## Mg2CrB6 (P6/mmm)
WC results
total magnetic moment per atom: 0.15 Bohr magnetons per atom

## rhombohedral bismuth ferrite (R3c, rhombohedral), at 15 GPa
PBE0 results
total magnetic moment per atom: 0.00 Bohr magnetons per atom
lab value: BiFeO3 (perovskite): saturation moment per atom = 0.01 μB (in a saturating field, 5 K, weak ferromagnetism of canted antiferromagnet, epitaxial film, SQUID magnetometry)

## rhombohedral Cs$_2$LiCoF$_6$ (R$\bar{3}$m, rhombohedral), under biaxial strain of -1% in the (0001) plane
GGA-PBEsol results
total magnetic moment per atom: 0.40 Bohr magnetons per atom

## monoclinic Fe$_2$Pt$_2$PdNi (Cm, monoclinic), uniaxially strained by +3.6% along [100]
GGA-PBEsol results
total magnetic moment per atom: 1.24 Bohr magnetons per atom